MgHfN₂ (space group Fd3̄m, #227), no spin by HSE06 -> calculated direct band gap 1.90 eV, density ρ 8.53 g/cm³
Pd3Pb3Bi4 (space group Cmcm), (021) surface by r²SCAN (remark: perhaps lowered by a distortion) -> γ_surf 0.5 J/m2
La₂Zr₄Al₃C₃ (space group C2/m, #12) by r²SCAN -> magnetic moment per atom 0.0 μB/atom
Ca₃TeSe₂ (130) (space group Immm, #71) by r²SCAN+rVV10 -> γ_surf 0.5 J/m2